Computed values

With RPBE//rev-vdW-DF2, we obtain for CH3N(CH3)CH2C(CH2)O* → CH3N(CH3)CHC(CH2)O* + H* on Cu(111) (remark: not checked against measurements) a ΔE_rxn (species adsorbed separately) of 0.28 eV.